{"formula": "aqueous equilibrium [Ce(H2PO4)(H2O)7]²⁺ + H2O ⇌ [Ce(HPO4)(H2O)8]⁺ + H⁺", "case": "ligand, in any protonation state: phosphate", "xc": "r2SCAN-D4/SMD//B3LYP-D4 with no outer waters and a literature proton hydration energy", "remark": "the same calculation in ωB97M-V/SMD missed its lab check; the method's mean absolute error on like measurements is 4.0 log units; Ce's f orbital was held fixed, which can move it by several kJ/mol", "ionisation constant pKa at 25 °C": 1.9}
{"formula": "[In(C6H6O7)(H2O)4]⁺ = [In(C6H5O7)(H2O)3] + H2O + H⁺ (aqueous)", "case": "ligand, in any protonation state: citrate", "xc": "ωB97M-V/SMD//B3LYP-D4 with no outer waters and a literature proton hydration energy", "remark": "this method missed its lab check; the method's mean absolute error on like measurements is 4.1 log units", "ionisation constant pKa at 25 °C": -3.6, "standard Gibbs free energy change for the reaction at 25 °C [kJ/mol]": -20.4}
{"formula": "[Cu(C6H5N3)(H2O)2]⁺ = [Cu(C6H4N3)(H2O)] + H2O + H⁺ (aqueous)", "case": "ligand, in any protonation state: benzotriazole", "xc": "PBE0-D3(BJ)/SMD//B3LYP-D4 with no outer waters and a literature proton hydration energy", "remark": "the same calculation in ωB97M-V/SMD missed its lab check; the method's mean absolute error on like measurements is 4.1 log units", "ionisation constant pKa at 25 °C": 6.7}
{"formula": "the aqueous equilibrium [Ru(NH2OH)(H2O)5]²⁺ ⇌ [Ru(NH2OH)(OH)(H2O)4]⁺ + H⁺", "case": "ligand, in any protonation state: hydroxylamine", "xc": "PBE0-D3(BJ)/SMD//B3LYP-D4 with no outer waters and a literature proton hydration energy", "remark": "the same calculation in ωB97M-V/SMD missed its lab check; the method's mean absolute error on like measurements is 4.1 log units", "ionisation constant pKa at 25 °C": 8.2}
{"formula": "aqueous acid–base equilibrium [SnF3(OH)(H2O)2] ⇌ H⁺ + [SnF3(OH)2(H2O)]⁻", "xc": "LC-ωPBE-D3(BJ)/SMD//B3LYP-D4 with no outer waters and a literature proton hydration energy", "remark": "the same calculation in ωB97M-V/SMD missed its lab check; the method's mean absolute error on like measurements is 4.1 log units", "ionisation constant pKa at 25 °C": 1.6}
{"formula": "aqueous-phase deprotonation step [NbO(H2PO4)(OH)2(H2O)2] → [NbO(HPO4)(OH)2(H2O)]⁻ + H2O + H⁺", "case": "ligand, in any protonation state: phosphate", "xc": "r2SCAN-D4/SMD//B3LYP-D4 with no outer waters and a literature proton hydration energy", "remark": "the same calculation in ωB97M-V/SMD missed its lab check; the method's mean absolute error on like measurements is 4.0 log units", "ionisation constant pKa at 25 °C": 0.0}
{"formula": "aqueous acid–base equilibrium [Hf(C6H4O2)(OH)2(H2O)2] ⇌ H⁺ + [Hf(C6H4O2)(OH)3(H2O)]⁻", "case": "ligand, in any protonation state: catecholate", "xc": "PBE0-D3(BJ)/SMD//B3LYP-D4 with 12 explicit outer waters", "remark": "the same calculation in ωB97M-V/SMD missed its lab check; the method's mean absolute error on like measurements is 2.2 log units", "ionisation constant pKa at 25 °C": 5.3}
{"formula": "[CoCl(H2O)5]⁺ = [CoCl(OH)(H2O)3] + H2O + H⁺ (aqueous)", "xc": "r2SCAN-D4/SMD//B3LYP-D4 with 12 explicit outer waters", "remark": "the same calculation in ωB97M-V/SMD missed its lab check; the method's mean absolute error on like measurements is 2.6 log units", "ionisation constant pKa at 25 °C": 7.3}
{"formula": "aqueous acid–base equilibrium [SeO(OH)2] ⇌ H⁺ + [SeO2(OH)]⁻", "xc": "r2SCAN-D4/SMD//B3LYP-D4 with no outer waters and a literature proton hydration energy", "remark": "the same calculation in ωB97M-V/SMD missed its lab check; the method's mean absolute error on like measurements is 4.0 log units", "ionisation constant pKa at 25 °C": 4.7}
{"formula": "reaction [CoF(H2O)5]⁺(aq) ⇌ [CoF(OH)(H2O)4](aq) + H⁺(aq)", "xc": "ωB97M-V/SMD//B3LYP-D4 with 12 explicit outer waters", "remark": "this method missed its lab check; the method's mean absolute error on like measurements is 1.6 log units", "ionisation constant pKa at 25 °C": 9.8, "standard Gibbs free energy change for the reaction at 25 °C [kJ/mol]": 56.0}
{"formula": "the aqueous equilibrium [Zn(H2PO4)(H2O)5]⁺ ⇌ [Zn(HPO4)(H2O)5] + H⁺", "case": "ligand, in any protonation state: phosphate", "xc": "ωB97M-V/SMD//B3LYP-D4 with no outer waters and a literature proton hydration energy", "remark": "this method missed its lab check; the method's mean absolute error on like measurements is 4.1 log units", "ionisation constant pKa at 25 °C": 3.3, "standard Gibbs free energy change for the reaction at 25 °C [kJ/mol]": 18.9}
{"formula": "the aqueous equilibrium [Ga(C4H5O6)(H2O)5]²⁺ ⇌ [Ga(C4H4O6)(H2O)4]⁺ + H2O + H⁺", "case": "ligand, in any protonation state: L-tartrate", "xc": "LC-ωPBE-D3(BJ)/SMD//B3LYP-D4 with no outer waters and a literature proton hydration energy", "remark": "the same calculation in ωB97M-V/SMD missed its lab check; the method's mean absolute error on like measurements is 4.1 log units", "ionisation constant pKa at 25 °C": -4.8}
{"formula": "aqueous deprotonation step [SiO(OH)3]⁻ → [SiO2(OH)2]²⁻ + H⁺", "xc": "DLPNO-CCSD(T)/CBS//B3LYP-D4 plus ωB97M-V/SMD solvation with no outer waters and a literature proton hydration energy", "remark": "the same calculation in ωB97M-V/SMD missed its lab check; the method's mean absolute error on like measurements is 4.4 log units", "ionisation constant pKa at 25 °C": 24.5}
{"formula": "reaction [Al(C6H6O7)(H2O)3]⁺(aq) ⇌ [Al(C6H5O7)(H2O)3](aq) + H⁺(aq)", "case": "ligand, in any protonation state: citrate", "xc": "PBE0-D3(BJ)/SMD//B3LYP-D4 with no outer waters and a literature proton hydration energy", "remark": "the same calculation in ωB97M-V/SMD missed its lab check; the method's mean absolute error on like measurements is 4.1 log units", "ionisation constant pKa at 25 °C": 0.3}
{"formula": "[Cd(H2O)7]²⁺ = [Cd(OH)(H2O)5]⁺ + H2O + H⁺ (aqueous)", "xc": "r2SCAN-D4/SMD//B3LYP-D4 with 12 explicit outer waters", "remark": "the same calculation in ωB97M-V/SMD missed its lab check; the method's mean absolute error on like measurements is 2.6 log units", "ionisation constant pKa at 25 °C": 5.0}
{"formula": "deprotonation of aqueous [Ga(NH2OH)(H2O)5]³⁺ to give [Ga(NH2OH)(OH)(H2O)4]²⁺ and H⁺", "case": "ligand, in any protonation state: hydroxylamine", "xc": "DLPNO-CCSD(T)/CBS//B3LYP-D4 plus ωB97M-V/SMD solvation with no outer waters and a literature proton hydration energy", "remark": "the same calculation in ωB97M-V/SMD missed its lab check; the method's mean absolute error on like measurements is 4.4 log units", "ionisation constant pKa at 25 °C": -3.4}